First-principles data

Formula, Symmetry, Method, Result
tetragonal Y2Ag3ZnAl4, P-4m2, r2SCAN meta-GGA, states at the Fermi level per eV per atom of its element (Y 4d) 0.84; states at the Fermi level per eV per atom of its element (Ag 4d) 0.065; states at the Fermi level per eV per atom of its element (Zn 3d) 0.013; states at the Fermi level per eV per atom of its element (Al 3p) 0.39
hexagonal Mg6Cu6Zn, P6/mmm, r2SCAN meta-GGA, states at the Fermi level per eV per atom of its element (Cu 3d) 0.061; states at the Fermi level per eV per atom of its element (Zn 3d) 0.004
hexagonal Nb2Mn3Pt, P63/mmc, r2SCAN meta-GGA, states at the Fermi level per eV per atom of its element (Nb 4d) 0.98; states at the Fermi level per eV per atom of its element (Mn 3d) 0.43; states at the Fermi level per eV per atom of its element (Pt 5d) 0.30
rhombohedral V3Cr, R-3m, r2SCAN meta-GGA, states at the Fermi level per eV per atom of its element (V 3d) 0.69; states at the Fermi level per eV per atom of its element (Cr 3d) 0.52